When Mo2Sb3 in R-3c is calculated with DFT (PBEsol), the mean density of states in a window of roughly ±0.2 eV centred on E_F is 0.973 states/eV per atom.
We ran hybrid DFT (HSE06) on LaNiSi in I4_1md, tetragonal and found that its mean density of states in a window of roughly ±0.2 eV centred on E_F is 0.530 states/eV per atom.
When SrAg4Ge3 in P4/mmm, tetragonal (constrained to the SrZn4Ge3 lattice) is calculated with hybrid DFT (HSE06), the mean density of states in a window of roughly ±0.2 eV centred on E_F is 0.298 states/eV per atom.
We ran DFT (PBEsol) on Cs2KVBr6 in Fm-3m (on the lattice of Cs2KVCl6) (remark: doubtful: the average over energy may be far from the value at the Fermi level itself, and can even change the other way) and found that its mean density of states in a window of roughly ±0.2 eV centred on E_F is 0.681 states/eV per atom.
We ran DFT (r2SCAN) on UWN4 in P4/mmm, tetragonal (+1.5% equibiaxial strain in (001)) and found that its mean density of states in a window of roughly ±0.2 eV centred on E_F is 0.338 states/eV per atom, its strain energy is 10.44 meV atom⁻¹ and its average in-plane stress (tensile positive) is 9.857 GPa.
When CuIn6Sb2 in P-62m, hexagonal is calculated with DFT (PBEsol) (remark: doubtful), the mean density of states in a window of roughly ±0.2 eV centred on E_F is 0.439 states/eV per atom.
We ran DFT (r2SCAN) on TiVO4 in I-4m2, tetragonal and found that its mean density of states in a window of roughly ±0.2 eV centred on E_F is 0.527 states/eV per atom, its DOS spin polarization near E_F is 99.97 % and its maximum local spin moment is 1.047 Bohr magnetons.
We ran PBEsol+SOC on Ta2Ru in P-3m1, trigonal and found that its mean density of states in a window of roughly ±0.2 eV centred on E_F is 0.425 states/eV per atom.
We ran DFT (PBEsol) on Zr2InGe in P4/mmm (on the lattice of Ti2InGe) and found that its mean density of states in a window of roughly ±0.2 eV centred on E_F is 0.346 states/eV per atom and its Fermi velocity averaged over the Fermi surface is 6.378 10⁵ m/s.
We ran DFT (PBEsol) on LiFeSe2 in R-3m, rhombohedral and found that its mean density of states in a window of roughly ±0.2 eV centred on E_F is 0.934 states/eV per atom, its Fermi velocity averaged over the Fermi surface is 1.176 10⁵ m/s, its DOS spin polarization near E_F is -96.55 % and its maximum local spin moment is 0.940 Bohr magnetons.
When PtRhNiAl3 in P4mm (+2.4% uniaxial strain along [110]) is calculated with hybrid DFT (HSE06), the mean density of states in a window of roughly ±0.2 eV centred on E_F is 0.268 states/eV per atom, the strain energy is 4.877 meV atom⁻¹ and the uniaxial stress (tension positive) is 4.367 GPa.
We ran DFT-LDA on Mn4Pt5 in I4/mmm and found that its mean density of states in a window of roughly ±0.2 eV centred on E_F is 1.125 states/eV per atom, its DOS spin polarization near E_F is 28.62 % and its maximum local spin moment is 3.339 Bohr magnetons.
When PtAl4Sn in P4/mmm, tetragonal is calculated with DFT (PBEsol), the mean density of states in a window of roughly ±0.2 eV centred on E_F is 0.268 states/eV per atom.
When TlGa2 in I4/mmm, tetragonal is calculated with OFR2, the mean density of states in a window of roughly ±0.2 eV centred on E_F is 0.439 states/eV per atom and the Fermi velocity averaged over the Fermi surface is 11.48 10⁵ m/s.
When Ti3RuZn2 in P4/mmm, tetragonal (+3% uniaxial deformation along [001], cell otherwise fixed) is calculated with hybrid DFT (HSE06), the mean density of states in a window of roughly ±0.2 eV centred on E_F is 0.242 states/eV per atom.
We ran r2SCAN-L on Nb2SiC in P6_3/mmc, hexagonal and found that its mean density of states in a window of roughly ±0.2 eV centred on E_F is 0.351 states/eV per atom.
We ran DFT (r2SCAN) on Ag4Mg5Al in P4/mmm, tetragonal (remark: doubtful) and found that its mean density of states in a window of roughly ±0.2 eV centred on E_F is 0.294 states/eV per atom.
We ran DFT-LDA on Ba5Mg in P-62m, hexagonal and found that its mean density of states in a window of roughly ±0.2 eV centred on E_F is 1.477 states/eV per atom.
We ran vdW-DF3-opt1 on Zr2WGe2 in P4/mbm and found that its mean density of states in a window of roughly ±0.2 eV centred on E_F is 0.300 states/eV per atom.
We ran DFT (r2SCAN) on CoCu4In in F-43m, cubic (remark: doubtful: the average over energy may be far from the value at the Fermi level itself, and can even change the other way) and found that its mean density of states in a window of roughly ±0.2 eV centred on E_F is 0.980 states/eV per atom.
We ran DFT (r2SCAN) on Cu2InGa4 in C2/m, monoclinic (constrained to the Ag2InGa4 lattice) and found that its mean density of states in a window of roughly ±0.2 eV centred on E_F is 0.362 states/eV per atom.
When Hf3VN in Pm-3m, cubic (constrained to the Hf3TaN lattice) is calculated with r2SCAN+rVV10, the mean density of states in a window of roughly ±0.2 eV centred on E_F is 0.698 states/eV per atom and the maximum local spin moment is 0.001 Bohr magnetons.
We ran DFT (r2SCAN) on Pt5PbP in P4/mmm, tetragonal (-1.2% equibiaxial strain in (110)) and found that its mean density of states in a window of roughly ±0.2 eV centred on E_F is 0.347 states/eV per atom, its strain energy is 5.503 meV atom⁻¹ and its average in-plane stress (tensile positive) is -4.488 GPa.
We ran hybrid DFT (HSE06) on Ag3RhCo6 in P3m1 and found that its mean density of states in a window of roughly ±0.2 eV centred on E_F is 0.322 states/eV per atom, its DOS spin polarization near E_F is -16.62 % and its maximum local spin moment is 2.319 Bohr magnetons.